HfSnS4 (I-4) by r2SCAN meta-GGA -> lattice parameter a 5.814 Å, lattice parameter c 10.38 Å, crystal density 4.028 g/cc, ⟨d_NN⟩ 2.395 Å